Simulation summary

When BaTcF6 (space group #148) is calculated with DFT (r2SCAN), the calculated minimum direct energy gap is 4.17 eV.
When Li2PaRuO6 (space group R-3) is calculated with DFT (r2SCAN), the mean Bader atomic volume of lithium is 3.0 Å^3, the mean Bader atomic volume of protactinium is 15.9 Å^3, the mean Bader atomic volume of ruthenium is 9.7 Å^3 and the mean Bader atomic volume of oxygen is 13.8 Å^3.
When Hf2RhPd (space group C2/m) is calculated with DFT (r2SCAN), the mean Bader atomic volume of hafnium is 14.0 Å^3, the mean Bader atomic volume of rhodium is 22.0 Å^3 and the mean Bader atomic volume of palladium is 22.3 Å^3.
When C12H21NO (space group #4) is calculated with r²SCAN+rVV10, the formation energy from the elements is -0.16 eV per atom.